DFT results

Rh3Pb2S2 (R-3m) by DFT-r2SCAN -> density ρ 9.76 g/cc, D(E_F) 0.49 per eV per atom [expt.: density 10.01 g/cm³ (rhombohedral, directly measured)]
Tl2HgTe2 (Pbam) by DFT-HSE06 -> calculated lowest direct bandgap 0.81 eV
FeNiAs2 (P21/m), double counting: fixed, kelvin: 600 by PBEsol+DMFT at 600 K with a fixed double counting, paramagnetic -> DMFT gap in the paramagnetic phase 0.0 eV, DMFT mass enhancement 2.0, DMFT-calculated electronic heat capacity coefficient per f.u. 16.8 mJ/(mol K²), largest long-lived local moment along one axis in paramagnetic DMFT 0.9 μ_B, largest instantaneous local magnetic moment along one axis from DMFT 1.95 μ_B
La4Fe3O12 (#2) by r²SCAN+U -> density ρ 6.42 g/cc, decomposition energy (negative if stable) 52 meV atom⁻¹
Ti4VAlTe2 (#140) by DFT-r2SCAN -> bulk modulus B 118 GPa
Tm2Pt4CdIn (#123) by DFT-PBE -> formation energy from the elements -0.90 eV atom⁻¹
KIOF4 (#11) by DFT-r2SCAN -> density ρ 3.08 g/cc, decomposition energy (negative if stable) -45 meV atom⁻¹, atomisation energy per atom 3.08 eV atom⁻¹
Mg3TeS2 (P61) by DFT-r2SCAN -> formation energy from the elements -1.42 eV atom⁻¹
MgZr (#221) by DFT-r2SCAN -> average volume per atom 21.8 A^3/atom
Ba6Mg7H26 (Immm) by DFT-r2SCAN -> net spin moment 0.00 μ_B/atom
CuFe2InSe4 (#121) by DFT-r2SCAN -> largest atom-resolved magnetic moment 3.27 μ_B, volume magnetization μ_0M 0.00 T, min(E_non-FM) − E_FM -152 meV per magnetic atom
BaAgH3 (#221) by DFT-HSE06 -> average volume per atom 14.0 A^3/atom